First-principles data

| Compound | Case | Theory | Remark | Result |
|---|---|---|---|---|
| non-crystalline GeS2 | one H2O molecule, static geometry at the minimum-energy site of one simulation cell, centre 2.44 Å from the closest atom of the guest-free glass, closest contact O···Ge = 1.91 Å | r2SCAN+rVV10 | a learned potential made the glass; bonds of the glass change | Bader charge of the molecule -0.05 e; longest bond length in the molecule 1.039 Å; largest displacement of an atom of the glass 1.06 Å; strain energy of the glass 1.24 eV |
| non-crystalline Ta3N5 | one N2 molecule, static geometry at the minimum-energy site of one simulation cell, centre 2.44 Å from the closest atom of the guest-free glass, closest contact N···Ta = 2.23 Å | r2SCAN+rVV10 | a learned potential made the glass; bonds of the glass change; for the intact gas, which may also react with the glass | Bader charge of the molecule -0.28 e; bond length in the molecule 1.120 Å; largest displacement of an atom of the glass 0.61 Å; strain energy of the glass 0.69 eV |